Within HISS, interstitial Ag in monoclinic HfO2 in P21/c (net spin 1 μB at charge 0 and 0 μB at charge -1) (remark: one charge is never the lowest (negative U); such values missed their lab check) is found to have a classical (Franck-Condon) emission energy for radiative electron capture at charge 0 of 0.08 eV and a vertical photoionization energy for electron emission from charge state -1 of 2.78 eV.
dissociative electron attachment to gas-phase CuBr2 yielding CuBr⁻ + Br was studied in CCSD(T)//ωB97X-D3(BJ) (remark: not checked against measurements), where its minimum energy thermochemically required for the reaction at 0 K equals 0.61 eV.
Within LAK on r2SCAN geometries, a Zn atom (bonded to 4 O at 1.92 to 2.05 Å) in amorphous Ga-Zn oxide (Ga:Zn = 5:1) (defect-free, quenched sample 2) (remark: such values missed their lab check; a learned potential made the glass) is found to have a ⁶⁷Zn quadrupole coupling constant (C_Q) of 45.0 MHz.
Within PBE0-D3(BJ)//ωB97X-D3(BJ), the gas-phase ion-pair formation e⁻ + SbH2(iPr) → SbH(iPr)⁺ (rearranged) + H⁻ + e⁻ (remark: not checked against measurements) is found to have a minimum energy thermochemically required for the reaction at 0 K of 9.70 eV.
a bilayer of MoSSe (S-Mo-Se from the bottom) midway between AbA BaB and AbA CbC stacking (stacking listed bottom to top, anions in uppercase) was studied in rev-vdW-DF2 (remark: not checked against measurements; sensitive to the choice of valence shells), where its energy difference ΔE with respect to the AbA BaB stacking order equals 23.09 meV per unit cell and its vdW gap d_vdW (atomic plane to atomic plane) equals 3.230 Å.
Within B2GP-PLYP-D3(BJ)//ωB97X-D3(BJ), the reaction AlH3(NH3)(g) + e⁻ → AlH2(NH3)⁺(g) + H(g) + 2e⁻ (remark: not checked against measurements) is found to have a minimum energy thermochemically required for the reaction at 0 K of 9.13 eV.
the dissociation of gaseous SnO(OH) into SnO and OH was studied in r2SCAN-D4//ωB97X-D3(BJ) (remark: not checked against measurements), where its BDE at 0 K equals 2.00 eV.
Within r2SCAN+rVV10, one Sb atom on substrate-free monolayer 1H-WS2 with one vacant W site (adatom at its binding site) is found to have an atoms-in-molecules (AIM) charge on Sb of 1.19 e, a site-projected moment of Sb (Hirshfeld scheme) of 0.08 Bohr magnetons, a M_tot of 3 Bohr magnetons and a shortest Sb-S distance of 2.42 Å.
The reaction N-H* + PH3 → N-PH2* + H2 on amorphous Si2N2O (1.7 NH2/nm², 3.4 OH/nm², 3.4 NH/nm²) (lateral cell area: 1.18 nm²) was studied in ωB97M-V//r2SCAN+rVV10 (remark: r2SCAN+rVV10 missed its lab check on barriers; its edge-sharing tetrahedra may be unusually reactive; one patch of a glass that a learned potential made; the slab has a lower form), where its energy barrier with respect to the adsorbed state equals 2.54 eV and its apparent barrier (transition state vs. separated reactants) equals 2.17 eV.
Within HSE06 (relaxed in HSE06), O interstitial in an amorphous Ga-Zn mixed oxide (Ga:Zn = 1:2 by moles of metal) (where the defect of charge 0 is a peroxide species, first O coordinated to Ga at 1.89 Å and Zn at 1.98 Å, second to Zn at 1.96 and 1.98 Å, E_F at the bottom of the conduction band, with respect to 1/2 O2) (remark: a learned potential made the glass; not checked against measurements, and a related check on crystals missed; one site in one model) is found to have an energy of formation for charge state 0 of 0.75 eV, an energy of formation for charge state -1 of -0.45 eV and an energy of formation for charge state -2 of -1.93 eV.
The germanium self-interstitial (Ge_i) in diamond-cubic germanium in Fd-3m (0 charge state, lattice parameters fixed at experimental values) was studied in r2SCAN, where its average net Bader charge of 2 germanium atoms at a distance of 1.3 Å from the defect centre equals 0.00 e, its average net Bader charge of 2 germanium atoms at a distance of 2.4 Å from the defect centre equals -0.06 e, its average net Bader charge of 2 germanium atoms at a distance of 2.9 Å from the defect centre equals -0.06 e, its average net Bader charge of 4 germanium atoms at a distance of 3.7 Å from the defect centre equals 0.04 e, its average net Bader charge of 2 germanium atoms at a distance of 4.2 Å from the defect centre equals -0.01 e and its average net Bader charge of 4 germanium atoms at a distance of 4.6 Å from the defect centre equals 0.01 e.
Within HSE06 on r2SCAN geometries, an O atom (bonded to 1 In, 2 Ga and 1 Zn; to 1 In, 1 Ga and 1 Zn without the defect; 2.70 Å from the defect) at interstitial H (charge -1; as H on metal; nearest metals Zn at 1.7 Å, Zn at 1.7 Å, In at 3.0 Å, In at 3.2 Å and Ga at 3.3 Å) in amorphous In-Ga-Zn oxide (In:Ga:Zn = 3:1:2) (remark: such values missed their lab check; a learned potential made the glass; the structure isn't a minimum in HSE06; usually not the lowest form at this charge; includes a lasting rearrangement of the glass) is found to have a ¹⁷O NMR quadrupolar coupling parameter C_Q of -4.51 MHz.
Al0.75Sc0.25N constrained to the flat-layered hexagonal structure and containing 18.8% Be on a cation basis plus compensating V_N on 6.25% of the N sublattice (zero external stress, random alloy modelled by one Al27Sc12Be9N45 SQS) was studied in r2SCAN+rVV10, where its CN_eff(N) equals 4.1 and its average bond length of N equals 1.929 Å.
Within LC-ωPBE-D3(BJ)/SMD//B3LYP-D4 with no outer waters, the reaction [Fe(H2O)6]³⁺ + C6H5O⁻ ⇌ [Fe(C6H5O)(H2O)5]²⁺ + H2O in aqueous solution (ligand, in any protonation state: phenolate) (remark: the same calculation in ωB97M-V/SMD missed its lab check; the method's mean absolute error on like measurements is 8.8 log units; a ligand is largely a radical, so the oxidation state is only formal) is found to have a log10 K_assoc at T = 25 °C of 24.5.
the process e⁻ + HfCl3(OAc) → HfCl3 + OAc⁻ (dissociative attachment, gas phase) was studied in r2SCAN-D4//ωB97X-D3(BJ) (remark: not checked against measurements), where its minimum energy thermochemically required for the reaction at 0 K equals 2.48 eV.
Within HSE06 on r2SCAN geometries, an O atom (bonded to 1 In, 1 Ga and 1 Zn; 3.25 Å from the defect) at an O vacancy (charge +2; the missing O was bonded to 1 In, 1 Ga and 1 Zn; nearest metals Ga at 2.1 Å, Zn at 2.1 Å, In at 2.3 Å, In at 3.7 Å and In at 3.8 Å) in a-In–Ga–Zn–O with cation ratio In:Ga:Zn = 2:1:1 (remark: such values missed their lab check; a learned potential made the glass) is found to have a ¹⁷O NMR quadrupolar coupling parameter C_Q of 5.85 MHz.
Within transition-state theory on RPBE, an Co monomer at an A step, the kind with square microfacets, on Co(0001) (remark: the same calculation in r2SCAN+rVV10 missed its lab check on barriers) is found to have a step-down hop rate per path at 25 °C of 19 s⁻¹, a step-down hop rate per path at 100 °C of 3400 s⁻¹, a step-down hop rate per path at 250 °C of 1.3e+06 s⁻¹ and a step-down hop rate per path at 400 °C of 3.4e+07 s⁻¹.
the gas-phase reaction Ni(CO)3(SMe2) → Ni(CO)3 + Me2S was studied in PBE0-D3(BJ) (remark: this method missed its lab check), where its bond dissociation enthalpy, ΔH_298 equals 81.9 kJ/mol and its reaction entropy at 298 K and 1 bar equals 155 J/(mol K).
the CH3N(CH2)CH2CH(CH3)O + O → CH3N(CH)CH2CH(CH3)O + OH reaction with all species adsorbed on Ni(111) was studied in optB88-vdW//rev-vdW-DF2 (remark: not checked against measurements), where its ΔE of reaction with adsorbates at infinite separation equals 0.21 eV.
Within transition-state theory on RPBE//r2SCAN+rVV10, the reaction GaH(g) + NH2* → NH(GaH2)* (insertion in a surface bond) at a surface Ga atom on (0001) surface of GaN, hydrogen-terminated away from the reaction site (0.75 ML H coverage, H on an adjacent Ga, 1.05 nm² surface cell) (remark: not checked against measurements; the surface rearranged as it relaxed) is found to have a log10(rate/s⁻¹) per free site from the gas at 1 Torr, 900 °C of 0.8, a log10(rate/s⁻¹) per free site from the gas at 1 Torr, 1100 °C of 1.1, a log10 k_ads→TS (k in s⁻¹) at 700 °C of 0.6, a log10 k_ads→TS (k in s⁻¹) at 900 °C of 2.8 and a log10 k_ads→TS (k in s⁻¹) at 1100 °C of 4.4.
MoO2Br2 adsorbed on amorphous Si3N4 surface with 4.3 NH2 nm⁻² and 4.3 NH nm⁻² (lateral cell area: 1.16 nm²) was studied in r2SCAN+rVV10 (remark: one patch of a glass that a learned potential made; the slab has a lower form), where its adsorption-induced dipole moment per cell, positive if its positive end points away from the surface equals -0.67 e Å, its zero-point vibrational energy correction to E_ads equals 0.06 eV and its adsorption entropy ΔS_ads at 250 °C and 1 bar, harmonic approximation equals -194 J/(mol K).
Within ωB97M(2)//PBE0-D3(BJ), the gas-phase reaction Al(Me-amd)(CH3)2 → AlH(CH3)2 + CH3NC(CH3)NCH2 (Me-amd: N,N'-dimethylacetamidinate) (remark: the same calculation in ωB97M-V missed its lab check) is found to have a ΔH_r(T = 298 K) of 314.2 kJ/mol.
dissociative electron capture by gaseous RhH(PF3)2 to form the RhH(PF3)⁻ anion and neutral PF3 was studied in B2GP-PLYP-D3(BJ)//ωB97X-D3(BJ) (remark: not checked against measurements), where its minimum energy thermochemically required for the reaction at 0 K equals 0.12 eV.
Ru(cyclo-CH2CHCHCHCHCH)(C6H6)* → Ru(C6H6)* + cyclo-CH2CHCHCHCHCH* on Ru(10-11) was studied in harmonic transition-state theory on r2SCAN+rVV10//rev-vdW-DF2 (remark: the same calculation in rev-vdW-DF2 missed its lab check on barriers), where its log10(k_f/s⁻¹) at 200 °C equals 10.5, its log10(k_f/s⁻¹) at 300 °C equals 11.0, its log10(k_f/s⁻¹) at 400 °C equals 11.3 and its log10 of the reverse rate constant in s⁻¹ at 300 °C, per site at unit coverages equals 8.7.